Calculations on a vacancy of As next to interstitial H in zinc-blende GaAs (F-43m) (net spin 1 μB at charge +1 and 0 μB at charge 0) with HSE (remark: one charge is never the lowest (negative U); such energies were too low in their lab check) yield a vertical emission energy for radiative capture of an electron by the defect in charge state +1 of 0.26 eV and a Franck-Condon photoionization energy for hole release from charge +1 of 1.09 eV.

Calculations on an Au_Al center in AlN (M_tot = 1 μ_B at q = -1, M_tot = 0 μ_B at q = -2) with r²SCAN (remark: such energies were too low in their lab check) yield a vertical emission energy for radiative capture of an electron by the defect in charge state -1 of 1.91 eV, a Franck-Condon photoionization energy for electron release from charge -2 of 3.20 eV, a vertical PL energy, valence band hole captured by the defect at q = -2 of 1.70 eV and a Franck-Condon photoionization energy for hole release from charge -1 of 3.00 eV.

Calculations on a N_O center in A-La2O3 (spin state with total moment 0 μB for defect charge +1 and 1 μB for defect charge 0, metastable form of the defect at charge 0) with DD-r2SCAN (remark: one charge is never the lowest (negative U); such values missed their lab check) yield a vertical emission energy for radiative capture of an electron by the defect in charge state +1 of 0.11 eV and a Franck-Condon photoionization energy for electron release from charge 0 of 2.42 eV.

Calculations on Al on Si's site next to interstitial Cr in diamond cubic Si (Fd-3m) (net spin 4 μB at charge +1 and 5 μB at charge 0) with r²SCAN (remark: such energies were too low in their lab check) yield a vertical emission energy for radiative capture of an electron by the defect in charge state +1 of 0.59 eV, a Franck-Condon photoionization energy for electron release from charge 0 of 0.69 eV, a vertical PL energy, valence band hole captured by the defect at q = 0 of 0.09 eV and a Franck-Condon photoionization energy for hole release from charge +1 of 0.19 eV.

With DD-r2SCAN, we obtain for the Si_Ga–F_i pair in monoclinic InGaZnO4 (#10) (cation-ordered structure, total magnetic moment 1 μB for q = +1 and 0 μB for q = 0, metastable configuration at q = 0) (remark: the same atoms are lower as another defect; such values missed their lab check) a vertical emission energy for radiative capture of an electron by the defect in charge state +1 of 0.72 eV and a Franck-Condon photoionization energy for hole release from charge +1 of 3.36 eV.

Calculations on Au on Zr's site in monoclinic ZrO2 (P21/c) (net spin 0 μB at charge -1 and 1 μB at charge -2) with HISS (remark: the host also self-traps holes; such values missed their lab check) yield a vertical PL energy, valence band hole captured by the defect at q = -2 of 2.36 eV and a Franck-Condon photoionization energy for hole release from charge -1 of 5.37 eV.

With DD-r2SCAN, we obtain for B-site Zn in BN (F4̄3m) (net spin 1 μB at charge 0 and 0 μB at charge -1) (remark: such values missed their lab check) a vertical emission energy for radiative capture of an electron by the defect in charge state 0 of 5.03 eV, a Franck-Condon photoionization energy for electron release from charge -1 of 5.87 eV, a vertical PL energy, valence band hole captured by the defect at q = -1 of 0.80 eV and a Franck-Condon photoionization energy for hole release from charge 0 of 1.65 eV.

Calculations on a P_Se center in 2H-WSe2 (#194) (M_tot = 1 μ_B at q = 0, M_tot = 0 μ_B at q = -1) with r²SCAN (remark: depends on the cell's size; such energies were too low in their lab check) yield a vertical emission energy for radiative capture of an electron by the defect in charge state 0 of 0.99 eV, a Franck-Condon photoionization energy for electron release from charge -1 of 1.02 eV, a vertical PL energy, valence band hole captured by the defect at q = -1 of 0.06 eV and a Franck-Condon photoionization energy for hole release from charge 0 of 0.09 eV.

With DD-r2SCAN, we obtain for a Nb_Mg center in MgO (M_tot = 0 μ_B at q = +3, M_tot = 1 μ_B at q = +2) (remark: such values missed their lab check) a vertical emission energy for radiative capture of an electron by the defect in charge state +3 of 3.74 eV, a Franck-Condon photoionization energy for electron release from charge +2 of 6.44 eV, a vertical PL energy, valence band hole captured by the defect at q = +2 of 2.18 eV and a Franck-Condon photoionization energy for hole release from charge +3 of 4.88 eV.

With HISS, we obtain for the In_Hf–Nb_Hf pair in m-HfO2 (M_tot = 0 μ_B at q = 0, M_tot = 1 μ_B at q = -1) (remark: such values missed their lab check) a vertical emission energy for radiative capture of an electron by the defect in charge state 0 of 1.16 eV and a Franck-Condon photoionization energy for electron release from charge -1 of 3.19 eV.

With HSE, we obtain for Se on O's site in bixbyite In2O3 (Ia-3) (net spin 1 μB at charge +3 and 0 μB at charge +2, in a metastable form at charge +3) (remark: it has rearranged away from the named sites; one charge is never the lowest (negative U); such energies were too low in their lab check) a vertical emission energy for radiative capture of an electron by the defect in charge state +3 of 1.61 eV.

With HISS, we obtain for an Au_Zn center in ZnO (M_tot = 1 μ_B at q = 0, M_tot = 0 μ_B at q = -1) (remark: such values missed their lab check) a vertical emission energy for radiative capture of an electron by the defect in charge state 0 of 0.32 eV, a Franck-Condon photoionization energy for electron release from charge -1 of 2.40 eV, a vertical PL energy, valence band hole captured by the defect at q = -1 of 1.06 eV and a Franck-Condon photoionization energy for hole release from charge 0 of 3.14 eV.

Calculations on the Al_Si–Sn_Si pair in quartz (SiO2) (#154) (M_tot = 1 μ_B at q = 0, M_tot = 0 μ_B at q = -1) with r²SCAN (remark: the pair isn't bound at some charges; such energies were too low in their lab check) yield a vertical emission energy for radiative capture of an electron by the defect in charge state 0 of 4.81 eV and a Franck-Condon photoionization energy for hole release from charge 0 of 1.80 eV.

With HISS, we obtain for the N_O–V_Ga pair in β-Ga2O3 (#12) (4 O around the Ga site (mean 1.84 Å) and 3 Ga around the O site (mean 1.87 Å), M = 2 μ_B for charge 0, 1 μ_B for charge -1) (remark: one charge is never the lowest (negative U); the host also self-traps holes; such values missed their lab check) a vertical PL energy, valence band hole captured by the defect at q = -1 of 1.84 eV.

With DD-r2SCAN, we obtain for Y on Ti's site in anatase TiO2 (I41/amd) (net spin 1 μB at charge 0 and 0 μB at charge -1) (remark: the same atoms are lower as another defect; such values missed their lab check) a vertical emission energy for radiative capture of an electron by the defect in charge state 0 of 1.21 eV.

Calculations on a N_O center in hafnon (HfSiO4) (spin state with total moment 1 μB for defect charge +2 and 0 μB for defect charge +1, metastable form of the defect at charge +2) with HSE (remark: one charge is never the lowest (negative U); the same atoms are lower as another defect; the spin is unsure; such energies were too low in their lab check) yield a vertical emission energy for radiative capture of an electron by the defect in charge state +2 of 4.82 eV and a Franck-Condon photoionization energy for hole release from charge +2 of 2.42 eV.

With DD-r2SCAN, we obtain for the Hf_Si–V_N pair in β-Si3N4 (N site with Si coordination number 3 and average bond distance 1.74 Å, supercell moment 0 μB for charge -1, 1 μB for charge -2, metastable atomic arrangement for charge -1) (remark: such values missed their lab check) a vertical emission energy for radiative capture of an electron by the defect in charge state -1 of 1.14 eV, a Franck-Condon photoionization energy for electron release from charge -2 of 2.49 eV, a vertical PL energy, valence band hole captured by the defect at q = -2 of 4.46 eV and a Franck-Condon photoionization energy for hole release from charge -1 of 5.82 eV.

Calculations on a Ta_i center in corundum (Al2O3) (M_tot = 1 μ_B at q = +2, M_tot = 2 μ_B at q = +1) with HISS (remark: one charge is never the lowest (negative U); such values missed their lab check) yield a vertical emission energy for radiative capture of an electron by the defect in charge state +2 of 2.31 eV, a Franck-Condon photoionization energy for electron release from charge +1 of 4.63 eV, a vertical PL energy, valence band hole captured by the defect at q = +1 of 4.82 eV and a Franck-Condon photoionization energy for hole release from charge +2 of 7.14 eV.

Calculations on a Ti_Hf center in ordered Hf0.5Zr0.5O2 (#7) (M_tot = 1 μ_B at q = -1, M_tot = 2 μ_B at q = -2) with DD-r2SCAN (remark: the host also self-traps holes; such values missed their lab check) yield a vertical PL energy, valence band hole captured by the defect at q = -2 of 4.39 eV and a Franck-Condon photoionization energy for hole release from charge -1 of 6.28 eV.

With HISS, we obtain for the Mg_Si–Mg_Si pair in 4H-SiC (#186) (hexagonal and quasi-cubic Si sites, net spin 2 μB at charge 0 and 3 μB at charge -1, metastable configuration at charge 0) (remark: may be a broken-symmetry spin state; the spin is unsure; such values missed their lab check) a vertical emission energy for radiative capture of an electron by the defect in charge state 0 of 2.47 eV, a Franck-Condon photoionization energy for electron release from charge -1 of 3.29 eV, a vertical PL energy, valence band hole captured by the defect at q = -1 of 0.39 eV and a Franck-Condon photoionization energy for hole release from charge 0 of 1.21 eV.

With DD-r2SCAN, we obtain for the O_N–V_Ga pair in GaN (M_tot = 1 μ_B at q = -1, M_tot = 0 μ_B at q = -2) (remark: such values missed their lab check) a vertical emission energy for radiative capture of an electron by the defect in charge state -1 of 0.87 eV, a Franck-Condon photoionization energy for electron release from charge -2 of 2.17 eV, a vertical PL energy, valence band hole captured by the defect at q = -2 of 1.52 eV and a Franck-Condon photoionization energy for hole release from charge -1 of 2.82 eV.

With HISS, we obtain for an Ir_Sn center in rutile SnO2 (M_tot = 1 μ_B at q = +2, M_tot = 2 μ_B at q = +1) (remark: such values missed their lab check) a vertical emission energy for radiative capture of an electron by the defect in charge state +2 of 2.68 eV and a Franck-Condon photoionization energy for hole release from charge +2 of 1.37 eV.

Calculations on an Al_Si center in tetragonal ZrSiO4 (#141) (M_tot = 2 μ_B at q = +1, M_tot = 1 μ_B at q = 0) with HISS (remark: the same atoms are lower as another defect; such values missed their lab check) yield a vertical emission energy for radiative capture of an electron by the defect in charge state +1 of 5.21 eV and a Franck-Condon photoionization energy for hole release from charge +1 of 2.21 eV.

Calculations on a Bi_Y center in cubic Y2O3 (#206) (on Y bonded to 6 O at 2.28 Å on average, magnetization 0 μB per cell at charge 0 and 1 μB per cell at charge -1) with HSE (remark: one charge is never the lowest (negative U); the host also self-traps holes; such energies were too low in their lab check) yield a vertical PL energy, valence band hole captured by the defect at q = -1 of 3.43 eV.

With HSE, we obtain for vanadium (V, which isn't a vacancy) on Zn's site in zinc-blende ZnS (F-43m) (net spin 2 μB at charge +1 and 3 μB at charge 0) (remark: such energies were too low in their lab check) a vertical emission energy for radiative capture of an electron by the defect in charge state +1 of 1.11 eV, a Franck-Condon photoionization energy for electron release from charge 0 of 2.08 eV, a vertical PL energy, valence band hole captured by the defect at q = 0 of 1.30 eV and a Franck-Condon photoionization energy for hole release from charge +1 of 2.27 eV.

Calculations on Rh on In's site in zinc-blende InP (F-43m) (net spin 0 μB at charge +2 and 1 μB at charge +1) with r²SCAN (remark: such energies were too low in their lab check) yield a vertical emission energy for radiative capture of an electron by the defect in charge state +2 of 0.81 eV and a Franck-Condon photoionization energy for hole release from charge +2 of 0.22 eV.

Calculations on a Li_Ga center in GaP (M_tot = 1 μ_B at q = -1, M_tot = 0 μ_B at q = -2) with HSE (remark: such energies were too low in their lab check) yield a vertical emission energy for radiative capture of an electron by the defect in charge state -1 of 1.60 eV and a Franck-Condon photoionization energy for hole release from charge -1 of 0.66 eV.

Calculations on a V_Sc center in cubic Sc2O3 (on Sc bonded to 6 O at 2.12 Å on average, magnetization 1 μB per cell at charge 0 and 0 μB per cell at charge -1) with r²SCAN (remark: one charge is never the lowest (negative U); such energies were too low in their lab check) yield a vertical emission energy for radiative capture of an electron by the defect in charge state 0 of 1.83 eV, a Franck-Condon photoionization energy for electron release from charge -1 of 4.27 eV, a vertical PL energy, valence band hole captured by the defect at q = -1 of 0.16 eV and a Franck-Condon photoionization energy for hole release from charge 0 of 2.61 eV.

With r²SCAN, we obtain for Be on C's site next to O on C's site in C (Fd-3m) (net spin 1 μB at charge -1 and 0 μB at charge -2) (remark: such energies were too low in their lab check) a vertical emission energy for radiative capture of an electron by the defect in charge state -1 of 0.14 eV, a Franck-Condon photoionization energy for electron release from charge -2 of 0.54 eV, a vertical PL energy, valence band hole captured by the defect at q = -2 of 3.82 eV and a Franck-Condon photoionization energy for hole release from charge -1 of 4.22 eV.

With r²SCAN, we obtain for a Ni_Si center in orthorhombic Si2N2O (#36) (M_tot = 4 μ_B at q = 0, M_tot = 3 μ_B at q = -1) (remark: the spin is unsure; such energies were too low in their lab check) a vertical emission energy for radiative capture of an electron by the defect in charge state 0 of 4.22 eV, a Franck-Condon photoionization energy for electron release from charge -1 of 5.33 eV, a vertical PL energy, valence band hole captured by the defect at q = -1 of 0.30 eV and a Franck-Condon photoionization energy for hole release from charge 0 of 1.41 eV.

With HSE, we obtain for a Co_Ti center in antiferrodistortive SrTiO3 (spin state with total moment 3 μB for defect charge 0 and 4 μB for defect charge -1, metastable form of the defect at charge 0) (remark: depends on the cell's size; may include a distortion of the host itself; such energies were too low in their lab check) a vertical emission energy for radiative capture of an electron by the defect in charge state 0 of 1.41 eV and a Franck-Condon photoionization energy for hole release from charge 0 of 1.94 eV.